Computed values

[transition-state theory on ωB97M-V//r²SCAN+rVV10 with a CCSD(T) cluster correction] H-covered Si(001)-2×1 with unrebonded SB steps, reaction Si2H6(g) + H* → Si2H5* + H2(g) (exchange with a surface group; the molecule's Si atom gives one of its own H atoms to the leaving group, and takes the surface's) at a surface Si atom at a step's edge, 4.73 nm² cell (remark: not checked against measurements): log10(rate/s⁻¹) per free site from the gas at 1 Torr, 400 °C = -10.5, log10(rate/s⁻¹) per free site from the gas at 1 Torr, 600 °C = -7.1, log10(rate/s⁻¹) per free site from the gas at 1 Torr, 800 °C = -4.9, log10(rate/s⁻¹) per free site from the gas at 1 Torr, 1000 °C = -3.4, log10 of the rate constant in s⁻¹ from the adsorbed state at 400 °C = -3.0, log10 of the rate constant in s⁻¹ from the adsorbed state at 600 °C = 0.8
[transition-state theory on HSE06-D3(BJ)//r²SCAN+rVV10 with a ωB97M-V cluster correction] α-cristobalite SiO2(101) with 4.9 F per nm², etch step (*O)3SiF + HF(g) → (*O)2SiF2 + *OH (HF breaking the Si-O back bond), 1.63 nm² cell (remark: r2SCAN+rVV10 missed its lab check on barriers): log10(r/s⁻¹) for barrier crossing per vacant site from the gas at 1 Torr and 25 °C = -15.0, log10(r/s⁻¹) for barrier crossing per vacant site from the gas at 1 Torr and 250 °C = -7.5, log10(r/s⁻¹) for barrier crossing per vacant site from the gas at 1 Torr and 600 °C = -3.5, log10 of the rate constant in s⁻¹ for reaction from the adsorbed state at 25 °C = -7.9